gas-phase reaction RuCp2 + H2O → RuCp(OH) + CpH
functional: transition-state theory on PBE0-D3(BJ)
remark: not checked against measurements; the saddle lies below the separated products; the barrier from the reactants' complex may be much higher
log10 of the rate per molecule in s⁻¹ at a co-reactant partial pressure of 100 Pa and 200 °C: -19.9
log10 of the rate per molecule in s⁻¹ at a co-reactant partial pressure of 100 Pa and 300 °C: -15.3
log10 of the rate per molecule in s⁻¹ at a co-reactant partial pressure of 100 Pa and 400 °C: -12.4

NO_ads → N_ads + O_ads on Mo₅Si₃(110), Si-terminated
functional: r2SCAN+rVV10//rev-vdW-DF2
remark: not checked against measurements
energy change of the surface reaction, each species adsorbed on its own: -2.87 eV

Al(CH₂CHCH₂)(C₂H₅)₂ on the Al/Co-terminated (110) surface of CoAl
functional: RPBE//rev-vdW-DF2
remark: the same calculation in rev-vdW-DF2 missed its lab check on binding energies; a bond is so stretched that an adsorbate may be little more than its pieces
harmonic free energy of adsorption at 10 Pa and 200 °C: 0.19 eV
harmonic free energy of adsorption at 10 Pa and 300 °C: 0.47 eV
harmonic free energy of adsorption at 10 Pa and 400 °C: 0.76 eV

Ru(0001)-supported Co6 cluster, lowest-lying isomer found, unreacted with the support
functional: r2SCAN+rVV10
remark: this method missed its lab check; the reference is hcp Co, though this method puts fcc lower
E/atom above the bulk metal: 0.43 eV

interstitial Na in amorphous GeO₂, net charge +1, mean of the cells
functional: RPA on r2SCAN's orbitals
remark: not checked against measurements; a learned potential made the glass; from 1 of 2 cells
migration-barrier difference from r2SCAN for moving 10 Å out of the lowest-energy site: 0.00 eV

bare Mo(110), reaction C4H10N* → C4H9N + H* at a full inhibitor layer of butylamine (bound by BuNH2 → C4H10N* + ½ H2; 5.9 per nm²), 1.54 nm² cell
functional: transition-state theory on optB88-vdW//r2SCAN+rVV10
remark: r2SCAN+rVV10 missed its lab check on layers' densities and losses
Arrhenius-form activation energy for release of the gaseous product from the surface at 250 °C: 2.00 eV
log10 k in s⁻¹ for the product desorption step at 250 °C: 0.1

layered hexagonal phase of Ga₀.₇₅Sc₀.₂₅N with an yttrium cation fraction of 4.17%, constrained to stay flat, fully relaxed, single Ga₃₄Sc₁₂Y₂N₄₈ SQS
functional: DFT (PBEsol)
remark: not checked against measurements
a-axis length: 3.446 angstrom
c lattice parameter: 4.582 angstrom

calcium rhodium boride CaRh₃B₂ [P6/mmm, no. 191], r2SCAN-relaxed structure
functional: r2SCAN with spin–orbit coupling
resistivity–mean free path product for transport along a, constant-λ approximation: 28.5 ×10⁻¹⁶ Ω m²
resistivity–mean free path product for transport along c, constant-λ approximation: 16.8 ×10⁻¹⁶ Ω m²
product of bulk resistivity and electron mean free path ρ_0λ (constant λ, conductivity averaged over directions): 23.1 ×10⁻¹⁶ Ω m²

amorphous In-Ga-Zn-O (In:Ga:Zn = 3:1:2), O atom (bonded to 2 In and 1 Zn; 3.11 Å from the defect) at interstitial H (charge +1; as a hydroxyl; nearest metals Zn at 2.4 Å, In at 2.5 Å, In at 2.7 Å, Ga at 3.0 Å and In at 3.0 Å)
functional: LAK on r2SCAN geometries
remark: such values missed their lab check; a learned potential made the glass
¹⁷O quadrupolar coupling constant C_Q: 4.25 MHz

2D heterojunction of monolayer PtS₂ and polar α-In₂Se₃-structured monolayer Ga₂S₃, 1×1 overlayer on a 1×1 polar layer strained to match it, going from the state polarized away from PtS₂ to the state polarized toward it
functional: optB86b-vdW
remark: not checked against measurements
ΔE/A: 0.93 meV Å⁻²
change in the electrostatic potential step ΔV (vacuum above minus vacuum below): 2.836 V
change in the PtS₂ valence band edge measured from the polar layer's valence band edge: -1.365 eV
change in conduction band offset (PtS₂ CBM minus polar-layer CBM): -1.365 eV
change in the atom-averaged electrostatic potential difference V(PtS₂) − V(polar layer): 1.373 V

gas-phase oxidative addition Ir(EtCp) + H2O → IrH(EtCp)(OH)
functional: transition-state theory with Eckart tunneling on CCSD(T)//ωB97X-D3(BJ)
remark: the same calculation in ωB97M-V missed its lab check on rates; needs a change of spin, so may be far slower; overstated, as the saddle lies below the reactants; may be far slower at low pressure; strong spin-orbit coupling is left out; its basis overbinds saddles with such heavy atoms, so the barrier is probably too low
base-10 logarithm of the bimolecular rate constant in cm³ molecule⁻¹ s⁻¹ for the singlet path at 100 °C in the high-pressure limit: -9.3
base-10 logarithm of the bimolecular rate constant in cm³ molecule⁻¹ s⁻¹ for the singlet path at 200 °C in the high-pressure limit: -9.2
base-10 logarithm of the bimolecular rate constant in cm³ molecule⁻¹ s⁻¹ for the singlet path at 300 °C in the high-pressure limit: -9.2
base-10 logarithm of the bimolecular rate constant in cm³ molecule⁻¹ s⁻¹ for the singlet path at 400 °C in the high-pressure limit: -9.3

titanium [P6₃/mmc, no. 194], Si solute
functional: PBEsol on r2SCAN geometries
remark: the same calculation in r2SCAN missed its lab check
equilibrium activation energy for diffusion by the interstitial mechanism, relative to its most stable site: 2.56 eV